Simulation summary

SOGGA11 predicts that Lu2InGa2N5 in I4mm has an onset of strong absorption (10 per μm) of 2.863 eV, a reflectance at 589 nm of 27.09 %, a refractive index at 589 nm of 3.144, an extinction coefficient at 589 nm of 0.277, a refractive index at 193 nm of 2.241 and an extinction coefficient at 193 nm of 1.669. PBEsol predicts that TaPd in P4/nmm has a density of states within about 0.2 eV of the Fermi level of 0.550 states/eV per atom and a mean Fermi velocity of 4.489 10⁵ m/s.